First-principles data

[DD-PBE0 on HSE06 geometries] AlN, Be replacing Al next to Zr replacing Al, charge +1, spin 1/2, about C1 symmetry, nucleus: Al with 4 N at 1.87 to 1.90 Å, 1.89 Å from the atom with the most spin, the higher in isotropic coupling's size of 2 such: ²⁷Al quadrupolar coupling constant = 4.83 MHz, Voronoi spin population of the atom = -0.002 electrons
[PBEsol on HSE06 geometries] corundum (Al2O3), Zr replacing Al next to Zr replacing Al, charge +1, spin 1/2, about D3 symmetry, nucleus: Al with 6 O at 1.84 to 1.97 Å, 3.27 Å from the atom with the most spin, mean of 6 alike: ²⁷Al quadrupolar coupling constant = 2.28 MHz, Voronoi spin population of the atom = 0.000 electrons